- Sc2NiIrGa4 [Amm2, no. 38]: r²SCAN elastic tensor component C11 157 GPa, elastic tensor component C12 120 GPa, elastic tensor component C13 86.1 GPa, elastic tensor component C22 207 GPa, elastic tensor component C23 86.7 GPa, elastic tensor component C33 199 GPa
- AuScTe2 [Amm2]: r²SCAN+rVV10 elastic tensor component C11 146 GPa, elastic tensor component C12 79.7 GPa, elastic tensor component C13 30.4 GPa, elastic tensor component C22 158 GPa, elastic tensor component C23 32.4 GPa, elastic tensor component C33 77.1 GPa
- GdMoO5 [P21/c, no. 14]: r²SCAN elastic tensor component C11 121 GPa, elastic tensor component C12 74.0 GPa, elastic tensor component C13 51.5 GPa, elastic tensor component C22 129 GPa, elastic tensor component C23 37.1 GPa, elastic tensor component C33 123 GPa
- Ti3Mn [Immm]: r²SCAN elastic tensor component C11 279 GPa, elastic tensor component C12 88.9 GPa, elastic tensor component C13 80.0 GPa, elastic tensor component C22 236 GPa, elastic tensor component C23 91.9 GPa, elastic tensor component C33 262 GPa